- Pt5PdTe12 in C2/m: HSE06+D3(BJ) D(E) averaged from about 0.4 eV below to about 0.4 eV above EF 0.296 states/eV per atom
- orthorhombic AlSiP3 in Pnma, Sb_P defect (2-fold site), site fraction 1/24: HSE06 calculated largest spacing between adjacent energy levels near the Fermi level 0.703 eV, calculated HOMO-LUMO gap 0.703 eV